First-principles data

Compound	Symmetry	System	Functional	Remark	Surface energy [J/m2]
(1 1 0) CaInAs surface	P4/nmm	11.7 Å film	WC	doubtful: it includes the strain energy of another functional's geometry	0.45